Computed values

r2SCAN meta-GGA run on In2AuAgTe4 [#121] finished: mass per unit volume = 6.445 g/cc, mean nearest-neighbor separation = 2.766 angstrom, cell parameter a = 6.434 angstrom, c-axis length = 13.00 angstrom, mean Au-site bond distance (CN = 4) = 2.736 angstrom